DFT results

| formula | space group | functional | remark | magnetization M [μB/atom] |
|---|---|---|---|---|
| AgAuCF6 | P-1 | r2SCAN+rVV10 | - | 0.0 |
| tetragonal Cr2ReO6 | P42/mnm, #136 | r2SCAN+U | - | 0.8 |
| tetragonal Ba3NiTe4 | I-4m2, #119 | DFT-r2SCAN | - | 0.0 |
| hexagonal Sc2Mn3Ru | P63/mmc, #194 | DFT-PBEsol | the magnetic order is undecided | 0.1 |
| trigonal Ti3Nb2Sb | P-3c1, #165 | DFT-r2SCAN | - | 0.2 |
| NbSiO4 | P21 | DFT-r2SCAN | - | 0.0 |
| rhombohedral Sc6Ni12Cu6Ga14Ge | R3, #146 | DFT-r2SCAN | - | 0.0 |
| monoclinic Sc3Ge | P21/m, #11 | DFT-r2SCAN | the magnetic order is undecided | 0.2 |
| tetragonal YPd15Sn4 | P4/mmm, #123 | DFT-r2SCAN | - | 0.0 |
| orthorhombic VCr2B4 | Immm, #71 | DFT-r2SCAN | - | 0.0 |
| orthorhombic Mn2SnSiO6 | Pna21, #33 | r2SCAN+U+rVV10 | - | 0.0 |
| LiTiMoS4 | Imma | DFT-r2SCAN | - | 0.0 |